* antiperovskite Sr3PbO (Pm-3m), (110) surface: DFT (r2SCAN) r2SCAN-calculated energy of nondissociative adsorption of NH₃ -0.65 eV
* YCu₆Ga₆ (101) surface (Immm, no. 71): DFT (r2SCAN) r2SCAN-calculated energy of nondissociative adsorption of NH₃ -1.13 eV
* Sc₄As₃Se (010) surface (Cmmm, no. 65): DFT (r2SCAN) r2SCAN-calculated energy of nondissociative adsorption of NH₃ -1.05 eV
* Sc2CO (R-3m), (10-14) surface: DFT (r2SCAN) r2SCAN-calculated energy of nondissociative adsorption of NH₃ -0.78 eV
* Ba8As3Te3 (R3), (21-31) surface: DFT (r2SCAN) r2SCAN-calculated energy of nondissociative adsorption of NH₃ -0.74 eV
* Li₄CaO (001) surface (P4/nmm, no. 129): DFT (r2SCAN) r2SCAN-calculated energy of nondissociative adsorption of NH₃ -0.58 eV
* UFeAs (210) surface (Pnma, no. 62): DFT (r2SCAN) r2SCAN-calculated energy of nondissociative adsorption of NH₃ -0.93 eV
* Zr₅C₄N (101̄10) surface (R3̄m, no. 166): DFT (r2SCAN) r2SCAN-calculated energy of nondissociative adsorption of NH₃ -0.89 eV
* LiCa2Si3 (P6/mmm), (10-11) surface: DFT (r2SCAN) r2SCAN-calculated energy of nondissociative adsorption of NH₃ -1.02 eV
* Zr₅Te₄ (110) surface (I4/m, no. 87): DFT (r2SCAN) r2SCAN-calculated energy of nondissociative adsorption of NH₃ -1.00 eV
* Ba₃CuAg (201̄) surface (C2/m, no. 12): DFT (r2SCAN) r2SCAN-calculated energy of nondissociative adsorption of NH₃ -0.54 eV
* Eu₄MgC₃P₂ (010) surface (Pnma, no. 62): DFT (r2SCAN) r2SCAN-calculated energy of nondissociative adsorption of NH₃ -1.00 eV